Simulation summary

| Formula | Space group | System | Theory | Remark | Result |
|---|---|---|---|---|---|
| yttrium scandium indium selenide Y2ScIn3Se6 | C2/m | (010) surface plane, slab thickness = 12.0 Å | MS1 | doubtful: it includes the strain energy of another functional's geometry | surface energy 0.57 J m-2 |
| Li2NiO2 | - | (0001) film, about 10 Å thick | LDA+U | - | highest spin moment of any atom 1.734 μB |
| vanadium iridium carbide V2IrC | R3m | (11-20) surface plane, slab thickness = 8.5 Å | HSEsol | - | calculated VBM–CBM gap 0.00 eV |
| AsIn4NP2 | Pmm2 | neutral In vacancy defect (Vac_In) (next to 2 As and 2 P), pure-element reservoirs, 32-atom supercell | HSE06 | doubtful: it includes the strain energy of another functional's geometry | formation energy 4.14 eV |
| (11-20)-oriented C2InSZr4 surface | P-6m2 | slab thickness = 6.7 Å | WC | - | vacuum work function 2.83 eV |
| barium chromium niobium oxide Ba2CrNbO6 | Fm-3m | - | MACE-MPA-0 (machine-learned potential) | not the ground state | compression modulus 150 GPa |
| Ba3Hf2InO9 | P-3m1 | Ca substituting for Ba (site 1 of 2), 1 in 6 | HSE06 | doubtful: it includes the strain energy of another functional's geometry | substitution energy E_sub 0.62 eV |
| potassium gallium hydride K3GaH6 | Fm-3m | - | PBEsol+D3(BJ) | - | calculated VBM–CBM gap 1.71 eV |
| indium aluminum nitride In2Al3N5 | C2 | neutral N vacancy defect (Vac_N) (next to 2 Al), pure-element reservoirs, 30-atom supercell | vdW-DF2 | doubtful: it includes the strain energy of another functional's geometry | formation energy 3.28 eV |
| indium lead fluoride In2PbF4 | I4/mmm | - | r2SCAN+rVV10 | - | lattice parameter along the a axis 4.053 angstrom; unit-cell edge length c 15.69 angstrom; D_calc 6.607 g/cc; average nearest-neighbor distance 2.458 angstrom; average spacing between adjacent layers 7.845 angstrom |
| Ti-Co-Ir compound TiCoIr | Imma | - | PBEsol | doubtful: the cell and its end members may not have kept one structure | energy of mixing ΔE_mix (reference states: TiCo2 and TiIr2, both in space group Fd-3m) -89.97 meV/atom |
| Nb-Mn-Ir compound Nb2MnIr3 | P2/m | - | r2SCAN | - | average DOS within approximately ±0.4 eV of the Fermi level 0.595 states/eV per atom; DOS spin polarization near E_F -32.01 %; highest spin moment of any atom 3.398 μB |
| ZnTiO3 | P-1 | (110) surface, 11.7 Å film | LDA | - | CBM depth below vacuum 3.36 eV |
| calcium cadmium phosphide Ca2Cd2P3 | C2/m | - | PBEsol | - | E_form -0.72 eV/atom |
| Ti-Nb-Mo compound TiNbMo | P3m1 | (11-20) surface plane, slab thickness = 8.9 Å | optB88-vdW | doubtful: it includes the strain energy of another functional's geometry | surface energy 2.39 J m-2 |
| lead cadmium selenide Pb2CdSe3 | P-3m1 | neutral Pb on the Cd site (Pb_Cd), pure-element reservoirs, 24-atom supercell | PET-OMat-S (machine-learned potential) | - | formation energy -0.04 eV |